rock-salt tantalum carbide, neutral interstitial O, supercell size: 32 atoms, chemical potential limit: C-rich by GGA-PBE -> formation energy E_f 2.30 eV
ordered Cd0.5Zn0.5Se (No. 115), neutral Zn antisite on the Cd site, 32-atom cell, μi = μi(pure element) by PW91 (remark: doubtful: it includes the strain energy of another functional's geometry) -> formation energy E_f -0.41 eV
LiBiO3 (R-3), neutral Bi vacancy, 40-atom cell, from the pure elements by PET-OMat-S (machine-learned potential) -> formation energy E_f 9.20 eV
ordered CdS0.5Se0.5 (No. 166), neutral interstitial Cd, 28-atom cell, μi = μi(pure element) by GGA-PBEsol -> formation energy E_f 1.51 eV
ordered In0.5Al0.5N (No. 156), neutral interstitial N, 36-atom cell, μi = μi(pure element) by LDA (remark: doubtful: it includes the strain energy of another functional's geometry) -> formation energy E_f 2.30 eV
ordered Sn0.2Ge0.2Si0.6 (No. 160), neutral missing Si atom (site 1 of 6), 30-atom cell, μi = μi(pure element) by GGA-PBEsol -> formation energy E_f 2.56 eV
ordered AlTe0.5Se0.5 (No. 160), neutral missing Se atom, 28-atom cell, μi = μi(pure element) by r2SCAN+D3(BJ) (remark: doubtful: it includes the strain energy of another functional's geometry) -> formation energy E_f 4.14 eV
ScInGa2O6 (P-3m1), neutral Sc-on-Ga antisite, 30-atom cell, from the pure elements by GGA-PBE (remark: doubtful: it includes the strain energy of another functional's geometry) -> formation energy E_f -3.59 eV
ordered TiSi0.5Ge0.5 (No. 12), neutral Si antisite on the Ti site, 28-atom cell, μi = μi(pure element) by r²SCAN (remark: doubtful: the cell's symmetry or starting geometry may have kept it from a lower structure) -> formation energy E_f 1.67 eV
AuSn2 (No. 225), neutral interstitial Sn, supercell size: 24 atoms, chemical potential limit: Sn-rich by BLYP (remark: doubtful: it includes the strain energy of another functional's geometry) -> formation energy E_f 3.29 eV
GaTa4Se8 (F-43m), neutral Se vacancy (3-fold site), 26-atom cell, from the pure elements by PET-OMAD-S (machine-learned potential) -> formation energy E_f 3.50 eV
SnGe2Si3N8 (No. 5), neutral Si antisite on the Ge site, 28-atom cell, μi = μi(pure element) by GGA-PBEsol -> formation energy E_f -2.25 eV
TaWN2 (No. 25), neutral Ta antisite on the W site, 32-atom cell, μi = μi(pure element) by r2SCAN+SOC (remark: doubtful: it includes the strain energy of another functional's geometry) -> formation energy E_f -2.39 eV
theta-tantalum nitride, neutral interstitial O, supercell size: 36 atoms, chemical potential limit: N-rich by GGA-PBEsol (remark: doubtful: it includes the strain energy of another functional's geometry) -> formation energy E_f -0.49 eV
HfZr4N5 (C2/m), neutral Zr vacancy (site 2 of 2), 30-atom cell, from the pure elements by r²SCAN (remark: doubtful: it includes the strain energy of another functional's geometry) -> formation energy E_f 2.31 eV
Si3As4 (No. 215), neutral interstitial H, supercell size: 28 atoms, chemical potential limit: Si-rich by LDA -> formation energy E_f 1.05 eV